Calculated properties

[r2SCAN] monoclinic CuV₂Se₄ (Pm): stiffness coefficient c46 = 0.4 GPa
[r2SCAN] hexagonal Ti₅Ge₃O (P6₃/mcm): stiffness coefficient c11 = 322 GPa, stiffness coefficient c12 = 109 GPa, stiffness coefficient c13 = 77.1 GPa, stiffness coefficient c33 = 297 GPa, stiffness coefficient c44 = 101 GPa
[r2SCAN] orthorhombic Sc₅TiIn₂ (Amm2): stiffness coefficient c44 = 40.6 GPa, stiffness coefficient c55 = 45.2 GPa, stiffness coefficient c66 = 49.0 GPa
[r2SCAN+rVV10] GeTeSe (P1): stiffness coefficient c11 = 89.9 GPa, stiffness coefficient c12 = 9.0 GPa, stiffness coefficient c13 = 8.3 GPa, stiffness coefficient c22 = 54.4 GPa, stiffness coefficient c23 = 8.5 GPa, stiffness coefficient c33 = 28.5 GPa
[r2SCAN] tetragonal BaGa₄Al₃ (P4/mmm): stiffness coefficient c11 = 91.4 GPa, stiffness coefficient c12 = 48.4 GPa, stiffness coefficient c13 = 28.9 GPa, stiffness coefficient c33 = 133 GPa, stiffness coefficient c44 = 49.4 GPa, stiffness coefficient c66 = 23.7 GPa
[r2SCAN] triclinic Ba₃Al₄O₉ (P1̄): stiffness coefficient c24 = -9.7 GPa, stiffness coefficient c25 = -10.4 GPa, stiffness coefficient c26 = 1.8 GPa, stiffness coefficient c34 = -5.5 GPa, stiffness coefficient c35 = 6.3 GPa, stiffness coefficient c36 = -5.0 GPa
[r2SCAN] monoclinic Mg₃Au₄Al₂ (C2/m): stiffness coefficient c46 = 9.0 GPa
[r2SCAN] orthorhombic Sc₃GeSe₂ (Immm): stiffness coefficient c11 = 153 GPa, stiffness coefficient c12 = 29.9 GPa, stiffness coefficient c13 = 63.4 GPa, stiffness coefficient c22 = 206 GPa, stiffness coefficient c23 = 30.6 GPa, stiffness coefficient c33 = 148 GPa
[r2SCAN] tetragonal TiRh₂Al₃ (P4/mmm): stiffness coefficient c11 = 299 GPa, stiffness coefficient c12 = 86.2 GPa, stiffness coefficient c13 = 125 GPa, stiffness coefficient c33 = 203 GPa, stiffness coefficient c44 = 126 GPa, stiffness coefficient c66 = 102 GPa
[r2SCAN+rVV10] monoclinic RbTlSiS₃ (C2/m): stiffness coefficient c44 = 7.9 GPa, stiffness coefficient c55 = 13.2 GPa, stiffness coefficient c66 = 1.7 GPa, stiffness coefficient c15 = 7.3 GPa, stiffness coefficient c25 = 0.8 GPa, stiffness coefficient c35 = -3.7 GPa
[r2SCAN] rhombohedral NbCo₄Ga₃ (R3̄m): stiffness coefficient c11 = 310 GPa, stiffness coefficient c12 = 126 GPa, stiffness coefficient c13 = 121 GPa, stiffness coefficient c33 = 309 GPa, stiffness coefficient c44 = 72.1 GPa, stiffness coefficient c14 = -20.0 GPa
[r2SCAN] rhombohedral Fe₃S₈ (R3̄): stiffness coefficient c15 = -2.6 GPa
[r2SCAN] tetragonal Y₃RuCu₂ (P4/mmm): stiffness coefficient c11 = 154 GPa, stiffness coefficient c12 = 54.7 GPa, stiffness coefficient c13 = 53.7 GPa, stiffness coefficient c33 = 139 GPa, stiffness coefficient c44 = 38.1 GPa, stiffness coefficient c66 = 35.2 GPa
[r2SCAN+rVV10] triclinic C₁₄H₁₈Cl₂N₂Pd (P1̄): stiffness coefficient c24 = -1.3 GPa, stiffness coefficient c25 = 0.6 GPa, stiffness coefficient c26 = 0.1 GPa, stiffness coefficient c34 = 3.5 GPa, stiffness coefficient c35 = 1.6 GPa, stiffness coefficient c36 = -1.0 GPa
[r2SCAN] monoclinic holmium pentaphosphide (HoP₅) (P2₁/m): stiffness coefficient c44 = 41.4 GPa, stiffness coefficient c55 = 45.9 GPa, stiffness coefficient c66 = 45.7 GPa, stiffness coefficient c15 = -16.2 GPa, stiffness coefficient c25 = 1.0 GPa, stiffness coefficient c35 = -14.1 GPa
[r2SCAN] cubic ErCu₄Au (F4̄3m): stiffness coefficient c11 = 201 GPa, stiffness coefficient c12 = 104 GPa, stiffness coefficient c44 = 45.1 GPa
[r2SCAN+rVV10] triclinic C₃H₇O₈Yb (P1̄): stiffness coefficient c45 = 1.8 GPa, stiffness coefficient c46 = -2.5 GPa, stiffness coefficient c56 = -2.1 GPa
[r2SCAN+U] K6Fe2O5 (Cm): stiffness coefficient c44 = 8.1 GPa, stiffness coefficient c55 = 10.6 GPa, stiffness coefficient c66 = 16.2 GPa, stiffness coefficient c15 = 6.8 GPa, stiffness coefficient c25 = -4.9 GPa, stiffness coefficient c35 = -0.7 GPa
[r2SCAN+rVV10] triclinic C₂₄H₂₄N₂O₈ (P1̄): stiffness coefficient c24 = -3.7 GPa, stiffness coefficient c25 = -0.4 GPa, stiffness coefficient c26 = 0.5 GPa, stiffness coefficient c34 = 4.0 GPa, stiffness coefficient c35 = -2.9 GPa, stiffness coefficient c36 = -1.5 GPa
[r2SCAN] orthorhombic ScTaP (Pnma): stiffness coefficient c11 = 284 GPa, stiffness coefficient c12 = 105 GPa, stiffness coefficient c13 = 79.4 GPa, stiffness coefficient c22 = 267 GPa, stiffness coefficient c23 = 97.1 GPa, stiffness coefficient c33 = 304 GPa
[r2SCAN] orthorhombic FeNi₂Pd₆ (Fmmm): stiffness coefficient c11 = 249 GPa, stiffness coefficient c12 = 159 GPa, stiffness coefficient c13 = 141 GPa, stiffness coefficient c22 = 238 GPa, stiffness coefficient c23 = 160 GPa, stiffness coefficient c33 = 249 GPa
[r2SCAN+rVV10] AgGaTe2 (I-42d): stiffness coefficient c11 = 65.6 GPa, stiffness coefficient c12 = 41.4 GPa, stiffness coefficient c13 = 42.5 GPa, stiffness coefficient c33 = 60.9 GPa, stiffness coefficient c44 = 23.7 GPa, stiffness coefficient c66 = 24.7 GPa
[r2SCAN] monoclinic La₅Sn₂O₁₂ (C2/m): stiffness coefficient c44 = 43.6 GPa, stiffness coefficient c55 = 50.7 GPa, stiffness coefficient c66 = 43.7 GPa, stiffness coefficient c15 = 4.3 GPa, stiffness coefficient c25 = 2.4 GPa, stiffness coefficient c35 = 0.8 GPa
[r2SCAN] WRhPt (Imm2): stiffness coefficient c11 = 579 GPa, stiffness coefficient c12 = 242 GPa, stiffness coefficient c13 = 125 GPa, stiffness coefficient c22 = 468 GPa, stiffness coefficient c23 = 262 GPa, stiffness coefficient c33 = 512 GPa